Within LDA, Sc4CuO7 in C2/m (remark: doubtful: it includes the strain energy of another functional's geometry) is found to have a formation energy of -3.26 eV/atom. Within HSE03, ordered MoSSe0.5Te0.5 in P3m1 (under biaxial strain of -3% in the (0001) plane, other dimensions fixed) is found to have a calculated smallest direct gap of 1.565 eV. Within HSE06, HfTi2GeO8 in Cmmm (in the unit cell of HfSn2GeO8) is found to have a calculated band gap of 3.23 eV. Within r²SCAN+rVV10, WTe3 in Cmcm (on the lattice of NbTe3) is found to have a mean distance to the nearest neighbour of 2.809 Å and a mean distance from the W site to its 8 nearest neighbours of 2.861 Å.